{"compound": "monoclinic Sc3Au4Zn2", "space_group": "C2/m", "method": "DFT (r2SCAN)", "avg. Bader charge (Sc) [e]": 1.67, "avg. Bader charge (Au) [e]": -1.29, "avg. Bader charge (Zn) [e]": 0.08}
{"compound": "Pd7ZnBi2As2", "space_group": "C2/m", "method": "DFT (r2SCAN)", "avg. Bader charge (Pd) [e]": -0.24, "avg. Bader charge (Zn) [e]": 0.54, "avg. Bader charge (Bi) [e]": 0.49, "avg. Bader charge (As) [e]": 0.09}
{"compound": "monoclinic CrIrTe4", "space_group": "C2/m", "method": "r²SCAN+rVV10", "avg. Bader charge (Cr) [e]": 0.91, "avg. Bader charge (Ir) [e]": -0.37, "avg. Bader charge (Te) [e]": -0.13}
{"compound": "GdRu3B2", "space_group": "P6/mmm", "method": "DFT (r2SCAN)", "avg. Bader charge (Gd) [e]": 1.51, "avg. Bader charge (Ru) [e]": -0.30, "avg. Bader charge (B) [e]": -0.31}
{"compound": "orthorhombic Ca2Ni3Sn5", "space_group": "Ibam", "method": "DFT (r2SCAN)", "avg. Bader charge (Ca) [e]": 1.38, "avg. Bader charge (Ni) [e]": -0.57, "avg. Bader charge (Sn) [e]": -0.21}
{"compound": "rhombohedral K3PuCl6", "space_group": "R-3", "method": "r²SCAN+U", "avg. Bader charge (K) [e]": 0.87, "avg. Bader charge (Pu) [e]": 2.07, "avg. Bader charge (Cl) [e]": -0.78}
{"compound": "monoclinic TiNi2Pd6", "space_group": "C2/m", "method": "DFT (r2SCAN)", "avg. Bader charge (Ti) [e]": 1.58, "avg. Bader charge (Ni) [e]": 0.12, "avg. Bader charge (Pd) [e]": -0.30}
{"compound": "tetragonal Ti4MoRu3", "space_group": "P4/mmm", "method": "DFT (r2SCAN)", "avg. Bader charge (Ti) [e]": 1.35, "avg. Bader charge (Mo) [e]": -1.03, "avg. Bader charge (Ru) [e]": -1.46}
{"compound": "monoclinic Cs2RbBi2", "space_group": "C2/c", "method": "r²SCAN+rVV10", "avg. Bader charge (Cs) [e]": 0.65, "avg. Bader charge (Rb) [e]": 0.73, "avg. Bader charge (Bi) [e]": -1.02}
{"compound": "monoclinic InAtBr2", "space_group": "C2/m", "method": "r²SCAN+rVV10", "avg. Bader charge (In) [e]": 1.35, "avg. Bader charge (At) [e]": -0.27, "avg. Bader charge (Br) [e]": -0.54}
{"compound": "rhombohedral BaPd6Al12", "space_group": "R-3m", "method": "DFT (r2SCAN)", "avg. Bader charge (Ba) [e]": 1.16, "avg. Bader charge (Pd) [e]": -2.91, "avg. Bader charge (Al) [e]": 1.36}
{"compound": "orthorhombic Fr2LiInAs2", "space_group": "Ibam", "method": "r²SCAN+rVV10", "avg. Bader charge (Fr) [e]": 0.68, "avg. Bader charge (Li) [e]": 0.88, "avg. Bader charge (In) [e]": 0.65, "avg. Bader charge (As) [e]": -1.45}
{"compound": "monoclinic Pb2RhF7", "space_group": "P21/c", "method": "DFT (r2SCAN)", "avg. Bader charge (Pb) [e]": 1.65, "avg. Bader charge (Rh) [e]": 1.65, "avg. Bader charge (F) [e]": -0.71}
{"compound": "monoclinic Ba2EuCl7", "space_group": "P21/c", "method": "r²SCAN+rVV10", "avg. Bader charge (Ba) [e]": 1.63, "avg. Bader charge (Eu) [e]": 2.01, "avg. Bader charge (Cl) [e]": -0.75}
{"compound": "cubic AgRh4Te8", "space_group": "F-43m", "method": "r²SCAN+rVV10", "avg. Bader charge (Ag) [e]": 0.03, "avg. Bader charge (Rh) [e]": -0.20, "avg. Bader charge (Te) [e]": 0.09}
{"compound": "monoclinic InGa2N3", "space_group": "Cc", "method": "DFT (r2SCAN)", "avg. Bader charge (In) [e]": 1.54, "avg. Bader charge (Ga) [e]": 1.63, "avg. Bader charge (N) [e]": -1.60}